{"formula": "chalcopyrite-type BeSiP2", "xc": "r2SCAN shifted to the HSE06 gap", "refractive index perpendicular to the c axis at 589 nm": 3.11, "refractive index for 589 nm light polarised parallel to the c-axis": 3.12}
{"formula": "tetragonal titanium vanadium zinc carbide (Ti2VZnC)", "sg": "P4/mmm", "xc": "r2SCAN", "Fermi-level density of states [per eV per atom]": 0.59}
{"formula": "cubic intermetallic ZrMn", "sg": "Fd-3m", "xc": "r2SCAN", "N_4d(EF) of Zr in states/(eV·Zr atom)": 0.70, "N_3d(EF) of Mn in states/(eV·Mn atom)": 0.39}
{"formula": "FeCoGe4", "sg": "I4/mcm", "xc": "r2SCAN", "occupation n_3d per Fe atom": 6.9, "barycentre of the filled part of the Fe 3d band referenced to the Fermi energy [eV]": -2.51, "occupation n_3d per Co atom": 8.0, "barycentre of the filled part of the Co 3d band referenced to the Fermi energy [eV]": -2.16, "occupation n_4s per Ge atom": 1.5, "barycentre of the filled part of the Ge 4s band referenced to the Fermi energy [eV]": -8.70}
{"formula": "orthorhombic mercury zinc sulfide (HgZnS2)", "sg": "Pna21", "xc": "r2SCAN shifted to the HSE06 gap", "na(589 nm)": 2.72, "refractive index for 589 nm light polarised parallel to the b-axis": 2.77, "refractive index for 589 nm light polarised parallel to the c-axis": 2.81}
{"formula": "monoclinic hafnium zirconium nitride (HfZr5N6)", "sg": "C2/m", "xc": "r2SCAN", "average Bader volume of Hf [Å3]": 10.9, "average Bader volume of Zr [Å3]": 11.5, "average Bader volume of N [Å3]": 12.5}
{"formula": "monoclinic La(SeH)2Cl", "sg": "P21/m", "xc": "r2SCAN shifted to the HSE06 gap", "threshold energy for direct absorption of 1 per micrometer [eV]": 3.46, "theoretical excess of the optical onset over the energy gap [eV]": 0.41, "threshold energy for direct absorption of 10 per micrometer [eV]": 3.99, "α_dir(589 nm) [per μm]": 0.00, "η_max of an ideal 0.5 μm thick solar cell (direct transitions only) [%]": 1.3}
{"formula": "orthorhombic La4SeS3", "sg": "Cmmm", "xc": "r2SCAN+rVV10", "plasma frequency [eV]": 4.05, "RMS Fermi velocity [×10⁵ m/s]": 5.33, "product of electrical resistivity ρ and carrier mean free path λ [×10⁻¹⁶ Ω m²]": 17.4, "smallest intraband plasma frequency [eV]": 3.56, "maximum plasma frequency [eV]": 4.46, "ρ0λ along the best axis [×10⁻¹⁶ Ω m²]": 15.2}